Compound	System	Theory	Remark	Diffusion energy barrier [eV]
one oxygen atom introduced into the amorphous Ni50Ta50 structure	in one cell, at the highest saddle of the easiest endless path, with nearby atoms Ni 1.87, Ta 2.01, Ta 2.05, Ta 2.12 Å away, without zero-point energy	PBEsol on rescaled r2SCAN geometries	not checked against measurements; the glass itself settled at a site, which makes this unsure; a most stable site has a host atom moved to another place, and a lower one may have been missed; for H in metallic glasses such barriers are mostly above the measured ones; a learned potential made the glass	2.30